Calculated properties

According to r2SCAN, the (221) surface of Nb6IrGa in Pm-3 has a vacuum work function of 3.80 eV.
According to r2SCAN, the (01-15) face of Li2CuIn2 intermetallic in R-3m has a vacuum work function of 4.03 eV.
According to r2SCAN+rVV10, the (121) face of zirconium platinum carbide Zr3PtC in Pnma has a vacuum work function of 2.72 eV.
At the r2SCAN level, the (111) face of LiLaBi2 intermetallic in P4/nmm shows a vacuum work function of 3.54 eV.
According to r2SCAN, the (101) face of lanthanum palladium germanide La2Pd2Ge in C2/c has a vacuum work function of 3.06 eV.
According to r2SCAN, the (101) face of LuNiGa intermetallic in Pnma (spin polarisation off) has a vacuum work function of 3.29 eV.
At the r2SCAN level, the (103) face of ThCr2Si2-type Ni2CeAs2 shows a vacuum work function of 3.76 eV.
At the r2SCAN level, the (111) surface of NbNiAs in Pnma (no spin) shows a vacuum work function of 4.20 eV.
According to r2SCAN, the (111) face of Cr2Ir intermetallic in Fd-3m (spin polarisation off) has a vacuum work function of 3.79 eV.
At the r2SCAN level, the (101) surface of CaPt in Cmcm shows a vacuum work function of 3.73 eV.
According to r2SCAN, the (111) surface of Hf3Ge2 in P4/mbm has a vacuum work function of 4.19 eV.
At the r2SCAN level, the (0001) face of Ir2Sn3 intermetallic in P63/mmc shows a vacuum work function of 4.25 eV.
According to r2SCAN, the (101) surface of HfSnSe in P4/nmm has a vacuum work function of 4.65 eV.
According to r2SCAN, the (210) face of Ir2BeAl intermetallic in Fm-3m has a vacuum work function of 4.63 eV.
At the PBEsol level, the (001) face of yttrium niobium silicide YNbSi in P4/nmm shows a vacuum work function of 2.51 eV.
At the r2SCAN level, the (01-12) face of platinum boride Pt3B2 in R-3c shows a vacuum work function of 5.28 eV.